Compound & Symmetry & Case & Theory & Remark & Result \\
\hline
IGZO & P2/m, no. 10 & O$_\text{i}$, ordered-cation model, N↑ − N↓ equivalent to 0 μB at q = +2 and 1 μB at q = +1 & hybrid DFT (HSE06) & one vibration describes it poorly; such values missed their lab check & effective phonon frequency ħΩ for charge state +2 in the +2/+1 configuration coordinate diagram 42 meV; effective phonon frequency ħΩ for charge state +1 in the +2/+1 configuration coordinate diagram 29 meV \\
monoclinic hafnium oxide & - & O$_\text{i}$, total spin moment of 1 μB in the +1 charge state and 0 μB in the 0 charge state & DD-r²SCAN & one vibration describes it poorly; such values missed their lab check & effective phonon frequency ħΩ for charge state +1 in the +1/0 configuration coordinate diagram 24 meV; Huang–Rhys factor in charge state 0, starting from the geometry of charge state +1 56; effective phonon frequency ħΩ for charge state 0 in the +1/0 configuration coordinate diagram 30 meV; PL FWHM (0 K, electron capture, initial charge +1) 0.42 eV \\